DFT results

Compound & System & Method & Remark & Shift of the onset of the O K-edge absorption (relative to the same atom without the defect) [eV] & Shift of the centroid of the O K-edge absorption (relative to the same atom without the defect) [eV] \\
\hline
a-InGaZnO$_4$ at a low density of 5.53 g/cm³ & O atom (neighbours Ga at 1.84 Å (which has 4 O), In at 2.10 Å (4 O), In at 2.14 Å (4 O); 3.48 Å from the defect) at an O vacancy (charge 0; the missing O was bonded to 3 In and 1 Zn; nearest metals In at 1.7 Å, Zn at 2.0 Å, In at 2.5 Å, In at 2.9 Å and In at 2.9 Å) & LAK with a full core hole on r2SCAN geometries & such values missed their lab check; a learned potential made the glass & -0.10 & 0.08 \\